Simulation summary

| Crystal | Symmetry | Case | Method | DOS within ~0.2 eV of EF [states/eV per atom] |
|---|---|---|---|---|
| PdNiGe2 | Pmn21, No. 31 | +1% [001] uniaxial strain, lateral dimensions fixed | LDA | 0.343 |